Compound; Space group; Method; Bulk modulus [GPa]
ZnZrO3; C2/m; MACE-MPA-0+D3(BJ) (machine-learned potential); 129
Li2Ga2Se3S; Cm; PBEsol; 39
Ge5C3; P-43m; LDA; 145
In3GaPAs2Sb; Pm; PBEsol; 56
Cr2PAs; Pmn21; PBEsol; 195
Ga2AlAsSb2; Cm; MACE-MPA-0 (machine-learned potential); 53
In3Ga3Se4Te2; Cm; PET-OMat-S+D3(BJ) (machine-learned potential); 27
Na4MgZnSi2O8; P1; MACE-MPA-0 (machine-learned potential); 72
YHo3N4; Pm-3m; PET-OMat-S (machine-learned potential); 157
W6Mo; C2/m; PET-OMat-S (machine-learned potential); 287
Zn3InAl6; P1; MACE-MPA-0 (machine-learned potential); 61
TiVN2; P4/mmm; PET-OMat-S (machine-learned potential); 282
In3AlGa4As8; Pm; PET-OMAD-S (machine-learned potential); 59
AlVC2; P3m1; MACE-MPA-0 (machine-learned potential); 157
Na6AgAuO2; Fm-3m; SevenNet-l3i5+D3(BJ) (machine-learned potential); 35
AlCu; P4/mmm; PET-OMat-S (machine-learned potential); 111